First-principles data

BeNa6S4 in No. 186
functional: HSE06
calculated E_g^dir: 3.47 eV
calculated band gap including spin-orbit coupling: 3.46 eV

BiRuO4 in Pc
functional: r²SCAN
C46: -33.2 GPa

Al3AuSc2 in No. 166
functional: r²SCAN
remark: metallic, and in good metals electrons carry most of the heat
κ_e (Wiedemann–Franz, 300 K): 38 W/(m·K)
K/μ: 1.50
longitudinal elastic wave velocity (v_l): 5.98 km/s
shear wave velocity: 3.56 km/s
average sound velocity: 3.94 km/s
Debye temperature: 448 K
minimum phonon thermal conductivity: 1.1 W/(m·K)

ZrSc2Rb2S6 in No. 12
functional: r2SCAN+rVV10 shifted to the HSE06 gap
refractive index along c* at a wavelength of 589 nm: 2.30
refractive index n_a at 589 nm: 2.58
b-axis refractive index at 589 nm: 2.58

RbSb2O8P in No. 15
functional: r²SCAN
average Rb Bader charge: 0.90 e
average Sb Bader charge: 3.14 e
average P Bader charge: 3.90 e
average O Bader charge: -1.39 e

Gd5Au2Sb in I4/mcm
functional: r²SCAN
average Bader volume of Gd: 22.4 Å³
average Bader volume of Au: 32.3 Å³
average Bader volume of Sb: 41.7 Å³

Au2Pd5Mg2 in No. 12
functional: r²SCAN
real dielectric function ε_1(633 nm): -7.8
optical dielectric constant (imaginary part, 633 nm): 18

PtNi8Ge2 in No. 71
functional: r²SCAN
average spin moment m_s per Pt site including the moments it induces: 0.20 μB

C14 Be2Fe
functional: r²SCAN
average Fe Bader charge: -0.56 e
average Be Bader charge: 1.28 e

HfZrNi10 in Pmmm
functional: r²SCAN
atomic volume: 12.4 Å^3/atom

Cs3Mg2PuCl9 in P-3m1
functional: r2SCAN+rVV10
effective mass of electrons in the (001) plane: 0.47 m0
electron effective mass along c: 0.37 m0

Al3Zr2 in No. 43
functional: r²SCAN
D(E_F): 0.49 per eV per atom

NbNi4Zn in F-43m
functional: r²SCAN
D(E_F): 0.72 per eV per atom

PmZnSbO in P4/nmm
functional: r2SCAN shifted to the HSE06 gap
ordinary index n_o at 589 nm (E ⊥ c): 3.85
real part of the refractive index for E ∥ c at 589 nm: 3.53

MnPmCsBr6 in No. 149
functional: r2SCAN+U+rVV10 shifted to the HSE06 gap
ordinary index n_o at 589 nm (E ⊥ c): 1.79
real part of the refractive index for E ∥ c at 589 nm: 1.77

ScCuLa2Te5 in No. 36
functional: r2SCAN+rVV10
CBM effective mass: 0.58 m0

Pd6AgGa in P4/mmm
functional: r²SCAN
interband imaginary permittivity ε″ at 0.5 eV: 79
interband imaginary permittivity ε″ at 0.75 eV: 46
interband imaginary permittivity ε″ at 1 eV: 32
interband imaginary permittivity ε″ at 1.25 eV: 24
interband imaginary permittivity ε″ at 1.5 eV: 21
interband imaginary permittivity ε″ at 2 eV: 17

In3Zn4AgBa2 in No. 115
functional: r²SCAN
rigidity modulus: 19.7 GPa
Young's modulus E: 51.9 GPa
Poisson ratio: 0.32
mass density: 6.56 g/cc
incompressibility K: 46.9 GPa
universal anisotropy index A^U: 0.48

La6N2Se3S in No. 12
functional: r²SCAN
interband imaginary permittivity ε″ at 3 eV: 3.1
interband imaginary permittivity ε″ at 5 eV: 6.4

ZnK2Te2 in No. 72
functional: r2SCAN+rVV10
C11: 34.7 GPa
C12: 13.5 GPa
C13: 12.2 GPa
C22: 41.8 GPa
C23: 7.7 GPa
C33: 44.2 GPa

InBiCl6 in No. 5
functional: r2SCAN shifted to the HSE06 gap + SOC
refractive index in the long-wavelength limit: 1.98
optical dielectric constant: 3.93
refractive index n (λ = 589 nm): 2.06
birefringence Δn at long wavelengths: 0.065
birefringence (λ = 589 nm): 0.073
Abbe number V_d: 16

NiTaB3 in No. 63
functional: r²SCAN
N(E_F) including spin-orbit coupling: 0.39 per eV per atom
E_coh (SOC): 6.65 eV/atom

BaCaGa2Si2 in P63/mmc
functional: r²SCAN
formation energy: -0.54 eV/atom

Ga2InTe4 in No. 111
functional: r2SCAN+rVV10
real dielectric function ε_1(633 nm): 9.7
optical dielectric constant (imaginary part, 633 nm): 2.1

CrCuTe4 in No. 12
functional: r2SCAN+rVV10
plasma frequency: 2.87 eV
root mean square (RMS) electron velocity on the Fermi surface: 5.87 ×10⁵ m/s
ρ_0 × λ: 37.5 ×10⁻¹⁶ Ω m²
lowest free-carrier plasma energy: 1.63 eV
Drude plasma energy (maximum over directions): 3.40 eV
ρλ product along the best axis: 28.0 ×10⁻¹⁶ Ω m²

EuGeF6 in No. 225
functional: r2SCAN shifted to the HSE06 gap
linear absorption coefficient (direct transitions, 589 nm): 0.00 per μm
ideal solar conversion efficiency of a 0.5 micron thick PV cell without phonon-assisted absorption: 12.7 %

AmNaRb2I6 in No. 166
functional: r2SCAN+rVV10
CBM effective mass: 2.50 m0

SnPd6Ba2Ge in No. 12
functional: r²SCAN
D(E_F): 0.42 per eV per atom

Ti3Y2Ge4 in No. 14
functional: r²SCAN
number of 4p electrons per germanium atom in filled states: 3.1
band center ε_4p − E_F of occupied Ge states: -2.73 eV

InZnNi2 in No. 225
functional: r²SCAN
C11: 160 GPa
C12: 146 GPa
C44: 78.1 GPa

Ca3Ga2Si3 in Cmcm
functional: r²SCAN
formation energy: -0.47 eV/atom

Mg2Sc3Y in No. 123
functional: r²SCAN
number of 4d electrons per yttrium atom in filled states: 2.3
band center ε_4d − E_F of occupied Y states: -0.86 eV
number of 3d electrons per scandium atom in filled states: 1.9
band center ε_3d − E_F of occupied Sc states: -0.83 eV